Crystal & Space group & Case & Theory & Remark & Result \\
\hline
AgInSnTe4 & I-4 & As substituting for Te, 1 in 20 & HSE & - & calculated largest energy gap near the Fermi level 1.159 eV; calculated highest occupied to lowest unoccupied eigenvalue gap 0.000 eV \\
MoHfCN & P31m & In dopant on a Mo site (In$_\text{Mo}$) (3-fold site), 1 in 9 & HSE & - & density of electronic states g(E) within roughly 0.4 eV on either side of the Fermi level 0.212 states/eV per atom \\
SnGeSe4 & P2/m & sheet, 1 layer & r2SCAN+D3(BJ) & - & formation energy -0.21 eV per atom \\
Cd3Zn3S4Te2 & Cm & neutral Te vacancy (next to 1 Cd and 3 Zn), 36-atom cell, from the pure elements & AM05 & doubtful: it includes the strain energy of another functional's geometry & formation enthalpy 2.07 eV \\
tantalum molybdenum nitride (TaMoN$_2$) & P-6m2 & - & r²SCAN & - & cell parameter a 2.880 Å; unit-cell parameter c 11.54 Å; theoretical density 12.22 g cm⁻³; mean nearest-neighbour (NN) spacing 2.192 Å; separation of the closest pair of atoms 2.175 Å \\
yttrium zirconium nitride (YZr$_3$N$_4$) & Pm-3m & Ta dopant on a Zr site (Ta$_\text{Zr}$), 1 in 12 & BEEF-vdW & - & substitution energy E$_{sub}$ 1.97 eV \\
hafnium titanium nitride (Hf$_5$TiN$_5$) & C2/m & (100) surface plane, 14.1 Å film & SCAN+rVV10 & - & electron work function 3.46 eV \\
Ru-Al compound RuAl$_5$ & I4/mcm & Pd dopant on a Ru site (Pd$_\text{Ru}$), 1 in 8 & HSE & doubtful: it includes the strain energy of another functional's geometry & substitution energy E$_{sub}$ -0.24 eV \\